Simulation summary

r2SCAN predicts that SrMgAg2Au4 (R-3m) has a volume of 21 Å³ per atom.
r²SCAN+rVV10 gives Cs3Ag2I2Br3 (I4/mmm) a volume of 42 Å³ per atom.